DFT results

[r2SCAN+rVV10] bare Ru(0001), reaction Ru(tmm)(CO)3 → Ru(tmm)(CO)2* + CO* (Ru(tmm)(CO)3 = tricarbonyl(trimethylenemethane)ruthenium) at a full inhibitor layer of pyridine (bound by pyridine → pyridine*; 2.5 per nm²), 1.57 nm² cell (remark: not checked against measurements; the inhibitors move aside, over an unknown barrier): reaction energy (from the separated reactants to the adsorbed products) = -1.05 eV
[RPBE//rev-vdW-DF2] NH₂N* → NH₂* + N* on Mo(110) (remark: not checked against measurements): reaction energy (each species adsorbed separately) = -1.86 eV